{"compound": "C3≡Si• dangling bond near the SiO₂/4H-SiC(1-100) interface", "system": "0.2 Å into the 4H-SiC from interface 1, total charge 0, reaction: Si• + H2O → Si-OH + H", "method": "HISS", "remark": "one path at one site in one model; not checked against measurements", "initial-state energy, E_IS, with the lone neutral dangling bond and H₂O in the gas phase as the energy zero [eV]": -0.23, "apparent activation energy relative to the separated neutral dangling bond and gas-phase H₂O [eV]": 1.18}